Crystal  Space group  System  experiment  Method  Remark  Result
tetragonal SmCr4Al8  I4/mmm, tetragonal  -  -  r²SCAN+rVV10  4f moments left out  maximum local magnetic moment 2.91 Bohr magnetons; net magnetization 0.00 T; absolute spin polarisation at the Fermi level 0.00 %; energy change from FM to the most stable non-FM ordering -415 meV per magnetic atom
hexagonal Zr4AlC3  P63/mmc, hexagonal  dilute limit of As doping  -  r2SCAN  -  solution energy of As on the C site -0.20 eV; ΔH_sol(As on C site) at saturation 2.08 eV; relaxation volume of As on the C site 12.7 Å3
rhombohedral potassium niobium oxide  -  -  KNbO3 (perovskite type): density 4.62 g/cm³ (X-ray cell volume)  r2SCAN  -  crystal density 4.60 g/cm^3; formation energy with respect to competing phases -65 meV/atom; E_coh per atom 5.92 eV/atom
Lu2MgNi9  R3m  -  -  r2SCAN  -  crystal density 9.46 g/cm^3; formation energy with respect to competing phases -1 meV/atom; E_coh per atom 4.69 eV/atom; total DOS at the Fermi energy 0.68 per eV per atom
hexagonal Nb5N6  P63/mcm, hexagonal  -  -  r2SCAN  -  ΔEf -1.28 eV/atom
trigonal ScAg3Zn8  P3m1, trigonal  -  -  LDA  -  bulk modulus B 116 GPa
PbTi2O6  Pbcn  -  -  r2SCAN  -  crystal density 6.54 g/cm^3; formation energy with respect to competing phases 13 meV/atom; E_coh per atom 5.77 eV/atom
trigonal Ti2Mn4Al3  P-3m1, trigonal  (01-12) face  -  r2SCAN  -  specific surface energy 1.77 J/m^2
rhombohedral NaPt4S8  R-3m, rhombohedral  (0001) face  -  r²SCAN+rVV10  -  ionisation energy 3.21 eV
tetragonal Pr24Mg7Pt  P4/mmm, tetragonal  -  -  r2SCAN  4f levels left out  theoretical bandgap 0.00 eV
monoclinic Pt8Si2P  C2/m, monoclinic  (201) face  -  r2SCAN  -  adsorption energy of the undissociated H2O molecule with the r²SCAN meta-GGA -0.66 eV
tetragonal Mg4Cu  I4/m, tetragonal  -  -  OFR2  -  crystal density 2.81 g/cm^3